Simulation summary

Compound	Symmetry	Case	Method	Remark	Result
Ge1 Sr1 Te2	P4/mmm	-	PBEsol	doubtful	mh* (harmonic average over directions) 0.138 m_0
Co1 Fe1 Pt1	P6_3/mmc	-	PBEsol	-	mL (most magnetic element) 0.057 μB; ν (Hill average) 0.304; longitudinal wave velocity of the polycrystalline aggregate 5.284 km/s; aggregate shear-wave velocity VS 2.802 km/s; Debye temperature from elastic constants 402.2 K
Al4PAsSb2	Cm	+3% uniaxial strain along [001], other dimensions held	MACE-MPA-0 (machine-learned potential)	-	elastic strain energy 7.467 meV atom⁻¹; uniaxial stress (tension positive) 3.032 GPa
In1 Ni1 Pd1 Sn1	P4mm	-2.4% [001] uniaxial strain	r2SCAN	-	unit-cell parameter a 3.637 Å; c lattice constant 5.327 Å; ρ 9.397 g/cc; mean nearest-neighbor separation 2.598 Å; shortest Pd nearest-neighbour distance 2.575 Å; longest Pd–X distance (X = first-shell neighbor) 3.070 Å
Nb1 S3 Se5 W3	P3m1	-1% (0001) biaxial strain	r2SCAN-L	-	N(E) within ~0.4 eV of EF 0.266 states/eV per atom
Al2 Hf1 O6 Sr1	R32	-	optB88-vdW	-	effective mass of electrons 0.70 m_0
Ni1 Pt1 Ru4	Cm	ordered Cm structure with 38% unlike-atom pairs	r2SCAN	-	formation enthalpy 0.10 eV atom⁻¹
MoW6Al	R-3m	-	PBEsol	-	N(E) within ~0.2 eV of EF 0.546 states/eV per atom; Voigt–Reuss–Hill shear modulus 117.6 GPa; Hill-averaged Young's modulus 310.1 GPa; stiffness matrix element C11 455.3 GPa; stiffness matrix element C12 216.7 GPa; stiffness matrix element C13 185.6 GPa
SiGe5N8	Pm	+1.8% shear strain between [001] and [010]	HSE06	-	mean nearest-neighbor separation 1.799 Å; shortest Ge nearest-neighbour distance 1.815 Å; longest Ge–X distance (X = first-shell neighbor) 1.863 Å
VGe2	Pnma	-	PBEsol	-	mean atomic volume 15.0 A^3/atom
ordered Cs0.5K0.5CaP	P4mm	-	PET-OMat-S (machine-learned potential)	-	mean atomic volume 33.7 A^3/atom
ordered TaCoGe0.5Si0.5	Pmc2_1	-	HSE06	-	calculated E_gap 0.00 eV
ordered Ba1.5Sr0.5GeO3	P-3m1	(10-10) plane strained biaxially by +2%, remaining dimensions unchanged	HSE06	-	mean nearest-neighbor separation 2.146 Å; shortest O nearest-neighbour distance 1.841 Å; longest O–X distance (X = first-shell neighbor) 1.849 Å
WAu3	Pmmn	+1.5% uniaxial strain along [010], other dimensions held	EAM (force field)	-	elastic strain energy 2.363 meV atom⁻¹; uniaxial stress (tension positive) 2.806 GPa
InMgTiCl6	P312	on the lattice of InCdTiCl6	PBEsol	-	stiffness matrix element C44 7.79 GPa; maximum site-projected spin moment 0.770 μB; ν (Hill average) 0.283; longitudinal wave velocity of the polycrystalline aggregate 3.254 km/s; aggregate shear-wave velocity VS 1.790 km/s; Debye temperature from elastic constants 197.4 K
Ni1 Ti1 V3 Zr1	R3m	-	PET-OMat-S (machine-learned potential)	-	Voigt–Reuss–Hill shear modulus 44.45 GPa; Hill-averaged Young's modulus 120.8 GPa; stiffness matrix element C11 189.8 GPa; stiffness matrix element C12 106.7 GPa; stiffness matrix element C13 121.1 GPa; stiffness matrix element C33 216.4 GPa
ordered Al0.25In0.75S	Pm	-	PBEsol	-	mean atomic volume 22.4 A^3/atom
ZnAlNSe	R3m	-	MACE-MPA-0 (machine-learned potential)	-	Voigt–Reuss–Hill shear modulus 39.22 GPa; Hill-averaged Young's modulus 104.2 GPa; stiffness matrix element C11 146.1 GPa; stiffness matrix element C12 67.52 GPa; stiffness matrix element C13 69.66 GPa; stiffness matrix element C33 222.7 GPa
Co2 Fe1 Ru5	Cmmm	same cell size and shape as FeCo2Ni5	HISS	-	N(E) within ~0.2 eV of EF 0.551 states/eV per atom
BNH5Br	Cmc21	on the lattice of BNH5Cl	r2SCAN+D3(BJ)	-	E_onset (α = 10 μm⁻¹) 6.489 eV; reflectivity at 589 nm 7.884 %; n at 589 nm 1.781; Im(ñ) at 589 nm 0.000; n at 193 nm 2.325; Im(ñ) at 193 nm 0.116
B2 Fe1 Mo1	Pnma	-	SG4	-	N(E) within ~0.4 eV of EF 0.551 states/eV per atom
Si1 Ti2	I4/mcm	-	PET-OMat-S (machine-learned potential)	-	Voigt–Reuss–Hill shear modulus 95.94 GPa; Hill-averaged Young's modulus 234.5 GPa; stiffness matrix element C11 239.5 GPa; stiffness matrix element C12 103.9 GPa; stiffness matrix element C13 78.18 GPa; stiffness matrix element C33 266.4 GPa
C10H4F3NO2S	P21/c	at 2 GPa	rVV10	-	calculated minimum direct band gap 2.575 eV
Li1 S2 Sm1	Fd-3m	-	PBEsol	-	ρ 4.448 g/cc; mean nearest-neighbor separation 2.740 Å; unit-cell parameter a 10.98 Å